At the HSE06 on r2SCAN+rVV10 geometries level, an unsupported (011) nanosheet comprising 3 cationic layers of m-Hf₀.₅Zr₀.₅O₂ (P21/c) (Hf/Zr/Hf/Zr plane sequence, bare faces) (remark: not checked against measurements; the k-mesh can miss a band edge) shows an ionization energy of the surface with the higher vacuum level of 7.99 eV, an E_vac − E_VBM at the surface with the lower E_vac of 7.19 eV, an EEA on the high-vacuum-level side of the film of 3.15 eV, an electron affinity Eea of the termination with the lower vacuum energy of 2.35 eV and a calculated bandgap (counting any surface states) of 4.84 eV.
According to HSE06 on r2SCAN+rVV10 geometries, an unsupported (010) nanosheet comprising 6 cationic layers of orthorhombic Pca21-HfO₂ (polar axis along c, each face with 1 × (2 N substituted for 3 O) per 26 Å² surface cell) (remark: not checked against measurements; the k-mesh can miss a band edge) has a mean IE of the two faces of 7.18 eV, an electron affinity χ (two-surface average) of 3.00 eV and a calculated bandgap (counting any surface states) of 4.18 eV.
According to one-shot HSE06 on r2SCAN+rVV10 orbitals and geometries, a slab model of the tetragonal ZrO₂ (110) surface (P42/nmc, free-standing, 3 cation layers) (indices in the a, b, c = 3.6, 3.6, 5.2 Å setting, adsorbate-free) (remark: not checked against measurements; the film left that phase as it relaxed, and what it became depends on the search; the k-mesh can miss a band edge) has a mean IE of the two faces of 8.27 eV, an electron affinity χ (two-surface average) of 2.89 eV and a calculated bandgap (counting any surface states) of 5.38 eV.